* beta-WB in Cmcm: revTPSS N(E) within ~0.2 eV of E$_{F}$ 0.399 states/eV per atom, average Fermi velocity 6.669 10⁵ m/s